Computed values

Formula & Space group & Functional & Remark & Result \\
\hline
MgZnSi$_2$P$_4$ & I$\bar{4}$, #82 & r2SCAN meta-GGA & signs depend on the cell's orientation & Pockels tensor component r$_{63}$ -2.46 pm/V; Pockels tensor component r$_{41}$ -2.39 pm/V; Pockels tensor component r$_{13}$ -0.20 pm/V; Pockels tensor component r$_{51}$ -0.14 pm/V \\
InNb3(PO4)6 & R3 & r2SCAN meta-GGA & signs depend on the cell's orientation & Pockels tensor component r$_{33}$ 2.33 pm/V; Pockels tensor component r$_{11}$ 1.33 pm/V; Pockels tensor component r$_{22}$ -0.78 pm/V; Pockels tensor component r$_{13}$ -0.64 pm/V; Pockels tensor component r$_{41}$ -0.14 pm/V; Pockels tensor component r$_{51}$ -0.10 pm/V \\
InSe$_3$ & P1, #1 & r2SCAN and r2SCAN+rVV10 & signs depend on the cell's orientation & Pockels tensor component r$_{11}$ 5.25 pm/V; Pockels tensor component r$_{22}$ -4.04 pm/V; Pockels tensor component r$_{21}$ -3.93 pm/V; Pockels tensor component r$_{42}$ 3.81 pm/V; Pockels tensor component r$_{32}$ -3.68 pm/V; Pockels tensor component r$_{23}$ 3.46 pm/V \\
Ag$_2$CuPO$_4$ & P1, #1 & r2SCAN meta-GGA & signs depend on the cell's orientation & Pockels tensor component r$_{22}$ -7.60 pm/V; Pockels tensor component r$_{61}$ -4.70 pm/V; Pockels tensor component r$_{11}$ 4.31 pm/V; Pockels tensor component r$_{43}$ -3.73 pm/V; Pockels tensor component r$_{62}$ 3.18 pm/V; Pockels tensor component r$_{51}$ 2.53 pm/V \\
CsCdPO$_4$ (cesium cadmium orthophosphate) & P2$_1$, #4 & r2SCAN meta-GGA & signs depend on the cell's orientation & Pockels tensor component r$_{32}$ 0.07 pm/V; Pockels tensor component r$_{12}$ -0.03 pm/V \\
GaPOS3 & P1 & r2SCAN meta-GGA & signs depend on the cell's orientation & Pockels tensor component r$_{52}$ -3.95 pm/V; Pockels tensor component r$_{41}$ -2.93 pm/V; Pockels tensor component r$_{63}$ -2.93 pm/V; Pockels tensor component r$_{22}$ -2.31 pm/V; Pockels tensor component r$_{51}$ -1.62 pm/V; Pockels tensor component r$_{23}$ 1.46 pm/V \\
AgI (silver(I) iodide) & F$\bar{4}$3m, #216 & r2SCAN and r2SCAN+rVV10 & signs depend on the cell's orientation & Pockels tensor component r$_{41}$ -4.23 pm/V \\
ZnInGaSe$_2$S$_2$ & P1, #1 & r2SCAN meta-GGA & signs depend on the cell's orientation & Pockels tensor component r$_{61}$ 0.20 pm/V; Pockels tensor component r$_{33}$ 0.17 pm/V; Pockels tensor component r$_{31}$ -0.17 pm/V; Pockels tensor component r$_{42}$ -0.15 pm/V; Pockels tensor component r$_{23}$ -0.12 pm/V; Pockels tensor component r$_{62}$ 0.04 pm/V \\
BaSrNF & R3m, #160 & r2SCAN meta-GGA & signs depend on the cell's orientation & Pockels tensor component r$_{22}$ 11.9 pm/V; Pockels tensor component r$_{13}$ 8.52 pm/V; Pockels tensor component r$_{51}$ 7.11 pm/V; Pockels tensor component r$_{33}$ -0.92 pm/V \\
Ba$_2$HfZrN$_4$ & P4mm, #99 & r2SCAN meta-GGA & signs depend on the cell's orientation & Pockels tensor component r$_{51}$ 1.68 pm/V; Pockels tensor component r$_{33}$ -0.98 pm/V; Pockels tensor component r$_{13}$ 0.67 pm/V \\
CaHAsO4·2H2O & Cc & r2SCAN and r2SCAN+rVV10 & signs depend on the cell's orientation & Pockels tensor component r$_{33}$ -1.50 pm/V; Pockels tensor component r$_{13}$ 0.84 pm/V; Pockels tensor component r$_{51}$ 0.76 pm/V; Pockels tensor component r$_{42}$ -0.64 pm/V; Pockels tensor component r$_{62}$ -0.38 pm/V; Pockels tensor component r$_{31}$ 0.30 pm/V \\
LaWBO$_6$ & P2$_1$, #4 & r2SCAN meta-GGA & signs depend on the cell's orientation & Pockels tensor component r$_{52}$ 0.42 pm/V; Pockels tensor component r$_{32}$ 0.17 pm/V \\